perovskite-phase BaTiO3 with Na occupying 1 of the Ba sites and F occupying 1 of the O sites in 8 formula units, minimum-energy configuration among those sampled, fully optimized, Cm symmetry, a ≤ b ≤ c in pseudocubic notation by LDA (remark: not checked against measurements; functionals give different space groups; includes local shifts around the defects) => mean Ti polar displacement ⟨u_a⟩ 0.055 Å, average b-axis polar displacement of titanium atoms 0.055 Å, average polar shift of Ti in the c direction 0.095 Å
the gas-phase ligand exchange Cu(P(CH3)3)(acac) + BH3 → CuH(P(CH3)3) + BH2OC(CH3)(CHC(CH3)(O)), acac: acetylacetonate by PBE0-D3(BJ)//ωB97X-D3(BJ) (remark: not checked against measurements) => enthalpy change from reactants to products at 298 K -62.3 kJ/mol
non-crystalline GeSe2, reaction Ge-Se + H2S → Ge-SH + H-Se of one molecule with one Ge-Se bond, at one 2.39 Å bond picked as typical, with the attacked Ge bonded to 4 Se, and the leaving Se to 1 Se and 1 Ge at an angle of 102° to the bond by r2SCAN on r2SCAN+rVV10 geometries (remark: not checked against measurements; a learned potential made the glass; includes a lasting rearrangement of the glass) => initial-state energy (molecule next to the bond) referenced to the free gas and the bare glass 1.07 eV
Al3Zr [I4/mmm], defect pair of a vacant Zr site and a H interstitial defect, Strukturbericht D0_23 by r²SCAN (remark: not checked against measurements) => ΔE_f relative to the most stable H site (Al-rich limit set by E_f = 0 for a native defect) 0.00 eV, ΔE_f relative to the most stable H site (Zr-rich limit set by E_f = 0 for a native defect) 2.71 eV, relative formation energy of H (most stable site = 0) at chemical potentials midway between the two limits 1.31 eV
V_O–2H complex near the a-Al2O3/β-Ga2O3(-201) interface, 3.3 Å into β-Ga2O3 from interface 1 by r²SCAN (remark: one site in one model; one charge is only metastable; the passivant doesn't stay bonded at the defect; includes a wider rearrangement of the stack; its depth differs with its charge; the same calculation in HSE06 missed its lab check) => (+3/+2) defect level above E_V of β-Ga2O3 -1.07 eV
aqueous-phase scission of the germanium–oxygen bond in Ge(OGeH3)2(OH)-OGeH3 (a molecular model for GeO2) by the HF2⁻ ion, associative attack at 1 molar etchant, with 3 more water molecules included explicitly by PBE0-D3(BJ)/SMD//B3LYP-D4 (remark: this method missed its lab check; the change with temperature is unreliable) => decadic logarithm of the Eyring–Polanyi rate per bond in s⁻¹ at 80 °C with etchant at 1 mol dm⁻³ 4.7
the gas-phase reaction Ru(C2H5)Cp(CO)2 + SiH3NHSiH3 → Ru(N(SiH3)2)Cp(CO)2 + C2H6, second reactant: a molecular model of an imide bridge; surface modeled: silicon nitride by ωB97M-V on a saddle from the learned potential OrbMol-v2 (remark: not checked against measurements; DFT didn't confirm this saddle) => electronic energy of the transition state for step 2 of 2 on the singlet pathway relative to the separated reactants 188.5 kJ/mol
amorphous InGaZnO_x (In/Ga/Zn molar ratio 1/1/2), O atom (bonded to 3 In and 1 Zn; 2.86 Å from the defect) at an O vacancy (charge +2; the missing O was bonded to 2 In and 2 Zn; nearest metals Zn at 1.8 Å, In at 2.3 Å, In at 2.3 Å, Zn at 2.8 Å and Ga at 3.3 Å) by r²SCAN (remark: such values missed their lab check; a learned potential made the glass) => ¹⁷O QCC (C_Q) -2.24 MHz, asymmetry η_Q of the quadrupole coupling tensor 0.76
amorphous SiOₓ with x = 1.5 (modelled as Si44O66), reaction Si-Si + HCl → Si-Cl + H-Si of one molecule with one Si-Si bond, at one 2.37 Å bond picked as typical, with the attacked Si bonded to 3 O and 1 Si, and the leaving Si to 2 O and 2 Si at angles of 99°, 109° and 117° to the bond by r2SCAN on r2SCAN+rVV10 geometries (remark: the same calculation in r2SCAN+rVV10 missed its lab check on reaction energies; the glass is a bond-switching model) => reaction energy relative to the gas-phase molecule and the pristine glass (negative = exothermic) -0.29 eV
N on O's site with added H near the interface of amorphous SiO2 on amorphous InGaZnO4 (model 2), 3.5 Å into the amorphous InGaZnO4 from interface 2 by HSE (remark: one site in one model; shallow levels aren't counted; the passivant doesn't stay bonded at the defect; includes a wider rearrangement of the stack; a more oxidized form may be more stable; a charge that is stable in HSE06 wasn't tried in r2SCAN; its depth differs with its charge) => q(E_F = E_VBM), a-InGaZnO4 6 e, stable charge state with the Fermi level at the conduction band minimum of a-InGaZnO4 0.00 e
zinc-blende BP [F-43m], Gd replacing B by HSE => nearest-neighbour Gd–P distance, charge state +1 2.45 Å, Gd off-site displacement, q = +1 0.83 Å, nearest-neighbour Gd–P distance, charge state 0 2.49 Å, Gd off-site displacement, q = 0 0.83 Å
Au_Si associated with H near the HfO2/SiO2/Si0.75Ge0.25(001) interface, Si0.75Ge0.25 strained to Si, 3.0 Å into Si0.75Ge0.25 from interface 1 (top (001) face of Si0.75Ge0.25, in contact with SiO2) by HSE (remark: one site in one model; this method missed its lab check) => A_iso(29Si) of the atom with the highest spin population, q = -1 -170.1 MHz
a single Ni adatom at a B step (with a triangular microfacet) of Ru(0001) by GGA-PBEsol => nearest-neighbour distance to Ru at the foot of the step 2.38 Å, net Bader charge at the bottom of the step -0.01 e, Hirshfeld spin moment, absolute value, at the step's foot 0.00 μ_B
wurtzite AlN, defect pair of C replacing N and Be replacing Al, charge +1, spin 1/2, about Cs symmetry, nucleus: Al with 4 N at 1.88 to 1.90 Å, 4.93 Å from the atom with the most spin, mean of 2 alike by HSE (remark: this charge is never the stable one; the isotropic part lacks core polarization) => ²⁷Al principal hyperfine constant A_ii (smallest in magnitude) 6.09 MHz, ²⁷Al principal hyperfine constant A_ii (middle in magnitude) 6.10 MHz, principal ²⁷Al hyperfine coupling of largest magnitude 9.37 MHz
Si-Si scission by F⁻(aq) (Si model cluster: SiF3-SiH2F), associative attack at 1 molar etchant, with 3 more water molecules included explicitly by DLPNO-CCSD(T)/CBS//B3LYP-D4 plus ωB97M-V/SMD solvation (remark: this method missed its lab check; rough, as its top isn't a saddle) => Δ‡G at 25 °C (greatest increase from the reactants or any preceding local minimum) 81.8 kJ/mol, decadic logarithm of the Eyring–Polanyi rate per bond in s⁻¹ at 25 °C with etchant at 1 mol dm⁻³ -1.5
the gas-phase ion-pair formation e⁻ + PH2(NiPr2) → PH(NiPr2)⁺ + H⁻ + e⁻ by r2SCAN-D4//ωB97X-D3(BJ) (remark: not checked against measurements) => thermochemical onset at 0 K 8.68 eV